According to r2SCAN, Ti3MoN5 (No. 4) has a formation enthalpy of -1.5 eV/atom.